compound; symmetry; system; method; result
Mg₃ZrNi₄; P4/mmm; -; DFT (r2SCAN); calculated band gap 0.00 eV
Ti₃MoIr; Cmcm; -; DFT (r2SCAN); "Bader partial charge averaged over Ti sites 1.13 e; Bader partial charge averaged over Mo sites -0.92 e; Bader partial charge averaged over Ir sites -2.46 e"
CrFeRuGe; F4̄3m; -; DFT (r2SCAN); "Cr 3d electron count per atom (filled states) 5.0; normalized first moment of the occupied Cr 3d projected density of states about E_F -2.32 eV; Fe 3d electron count per atom (filled states) 7.0; normalized first moment of the occupied Fe 3d projected density of states about E_F -1.91 eV; Ru 4d electron count per atom (filled states) 7.5; normalized first moment of the occupied Ru 4d projected density of states about E_F -3.27 eV"
NbVCAs; P3̄m1; -; DFT (r2SCAN); "CIE 1976 lightness 77; a* (CIELAB colour) 1; CIELAB b* (+ yellow, − blue) 7; CIELAB chroma C* 7"
C₇H₅F₂NO; P2₁/c; -; r2SCAN+rVV10; calculated minimum direct band gap 3.92 eV
Co2PdTe4; Fd-3m; -; DFT (r2SCAN); "σ_abs/V for a small spherical nanoparticle in water at λ = 400–700 nm 15 μm²/μm³; σ_abs/V for a small spherical nanoparticle in water at λ = 700–1350 nm 6.9 μm²/μm³"
Sr₂Au₄SnSb₃; P4̄m2; 121Sb Mössbauer spectrum; r2SCAN+rVV10; average Mössbauer isomer shift (IS) referenced to InSb 0.01 mm/s
CsZn₂PuBr₈; R3̄; -; r2SCAN+rVV10 shifted to the HSE06 gap; "ordinary refractive index at 589 nm 1.82; refractive index n_c at 589 nm 1.84"
Th₃Ni₄Si₄; Immm; -; DFT (r2SCAN); Fermi-level DOS including spin-orbit effects 0.60 per eV per atom
Cd₂Cr₃O₈; P1̄; -; r2SCAN+U shifted to the HSE06 gap; "zero-frequency electronic refractive index 2.44; electronic contribution to the dielectric constant 5.96; refractive index at 589 nm 3.05; long-wavelength Δn 0.441; birefringence value (Δn) at λ = 589 nm 1.076; threshold energy for direct absorption of 1 per micrometer 2.03 eV"
W4Mo3Cr; P4/mmm; -; DFT (r2SCAN); Fermi-level DOS including spin-orbit effects 0.49 per eV per atom
C₁₂H₈N₂O₄Pd; P2₁/c; -; r2SCAN+rVV10; "m_e* at 2° from the (100) plane normal 1.4 m₀; electron effective mass m_e* at 2° from c 4.7 m₀; m_e* along b 4.9 m₀"